When the gas-phase reaction Nb(NtBu)(OH)3 → Nb(NtBu)(OH)2 + OH is calculated with a collision-limit estimate on CCSD(T)//PBE0-D3(BJ) (remark: not checked against measurements), the log10 of an upper bound on the high-pressure rate constant in s⁻¹ (200 °C) is -34.6, the log10 of an upper bound on the high-pressure rate constant in s⁻¹ (300 °C) is -25.3 and the log10 of an upper bound on the high-pressure rate constant in s⁻¹ (400 °C) is -18.7. When the gas-phase reaction [Bi(OMe)3]2 → 2 Bi(OMe)3 is calculated with a collision-limit estimate on r2SCAN-D4//PBE0-D3(BJ) (remark: not checked against measurements), the log10 of an upper bound on the high-pressure rate constant in s⁻¹ (200 °C) is 10.2, the log10 of an upper bound on the high-pressure rate constant in s⁻¹ (300 °C) is 11.9 and the log10 of an upper bound on the high-pressure rate constant in s⁻¹ (400 °C) is 13.0. We ran a collision-limit estimate on ωB97M(2)//PBE0-D3(BJ) on the gas-phase reaction GaCl2Br → GaCl2 + Br (remark: not checked against measurements) and found that its log10 of an upper bound on the high-pressure rate constant in s⁻¹ (200 °C) is -21.7, its log10 of an upper bound on the high-pressure rate constant in s⁻¹ (300 °C) is -15.0 and its log10 of an upper bound on the high-pressure rate constant in s⁻¹ (400 °C) is -10.3. When the gas-phase reaction Ag(Me-amd) → Ag + Me-amd (Me-amd: N,N'-dimethylacetamidinato) is calculated with a collision-limit estimate on PBE0-D3(BJ) (remark: not checked against measurements), the log10 of an upper bound on the high-pressure rate constant in s⁻¹ (200 °C) is -2.6, the log10 of an upper bound on the high-pressure rate constant in s⁻¹ (300 °C) is 0.7 and the log10 of an upper bound on the high-pressure rate constant in s⁻¹ (400 °C) is 3.0. When the gas-phase reaction Ni(OAc)2 → Ni(OAc) + OAc is calculated with a collision-limit estimate on PBE0-D3(BJ) (remark: not checked against measurements; a ground state's spin is unsure), the log10 of an upper bound on the high-pressure rate constant in s⁻¹ (200 °C) is -24.5, the log10 of an upper bound on the high-pressure rate constant in s⁻¹ (300 °C) is -16.8 and the log10 of an upper bound on the high-pressure rate constant in s⁻¹ (400 °C) is -11.4. When the gas-phase reaction [Ga(NH2)]2 → 2 Ga(NH2) is calculated with a collision-limit estimate on ωB97M(2)//PBE0-D3(BJ) (remark: not checked against measurements), the log10 of an upper bound on the high-pressure rate constant in s⁻¹ (200 °C) is 9.1, the log10 of an upper bound on the high-pressure rate constant in s⁻¹ (300 °C) is 10.6 and the log10 of an upper bound on the high-pressure rate constant in s⁻¹ (400 °C) is 11.6. We ran a collision-limit estimate on CCSD(T)//PBE0-D3(BJ) on the gas-phase reaction TeH(NHMe) → TeH + NHMe (remark: not checked against measurements; spin-orbit coupling is treated only roughly) and found that its log10 of an upper bound on the high-pressure rate constant in s⁻¹ (200 °C) is -3.3, its log10 of an upper bound on the high-pressure rate constant in s⁻¹ (300 °C) is 0.3 and its log10 of an upper bound on the high-pressure rate constant in s⁻¹ (400 °C) is 2.8. When the gas-phase reaction Sb(NiPr2)3 → Sb(NiPr2)2 + NiPr2 is calculated with a collision-limit estimate on r2SCAN-D4//PBE0-D3(BJ) (remark: not checked against measurements), the log10 of an upper bound on the high-pressure rate constant in s⁻¹ (200 °C) is 3.3, the log10 of an upper bound on the high-pressure rate constant in s⁻¹ (300 °C) is 6.4 and the log10 of an upper bound on the high-pressure rate constant in s⁻¹ (400 °C) is 8.6. We ran a collision-limit estimate on PBE0-D3(BJ) on the gas-phase reaction PMe2(OMe) → PMe2 + OMe (remark: not checked against measurements) and found that its log10 of an upper bound on the high-pressure rate constant in s⁻¹ (200 °C) is -17.6, its log10 of an upper bound on the high-pressure rate constant in s⁻¹ (300 °C) is -11.3 and its log10 of an upper bound on the high-pressure rate constant in s⁻¹ (400 °C) is -6.9. When the gas-phase reaction VO(OEt)3 → VO(OEt)2 + OEt is calculated with a collision-limit estimate on ωB97M(2)//PBE0-D3(BJ) (remark: not checked against measurements), the log10 of an upper bound on the high-pressure rate constant in s⁻¹ (200 °C) is -21.8, the log10 of an upper bound on the high-pressure rate constant in s⁻¹ (300 °C) is -14.5 and the log10 of an upper bound on the high-pressure rate constant in s⁻¹ (400 °C) is -9.4. We ran a collision-limit estimate on r2SCAN-D4//PBE0-D3(BJ) on the gas-phase reaction WF5(OMe) → WF5 + OMe (remark: not checked against measurements) and found that its log10 of an upper bound on the high-pressure rate constant in s⁻¹ (200 °C) is -23.8, its log10 of an upper bound on the high-pressure rate constant in s⁻¹ (300 °C) is -16.2 and its log10 of an upper bound on the high-pressure rate constant in s⁻¹ (400 °C) is -10.9. We ran a collision-limit estimate on PBE0-D3(BJ) on the gas-phase reaction ZrBr(OMe)3 → ZrBr(OMe)2 + OMe (remark: not checked against measurements) and found that its log10 of an upper bound on the high-pressure rate constant in s⁻¹ (200 °C) is -30.8, its log10 of an upper bound on the high-pressure rate constant in s⁻¹ (300 °C) is -22.0 and its log10 of an upper bound on the high-pressure rate constant in s⁻¹ (400 °C) is -15.8.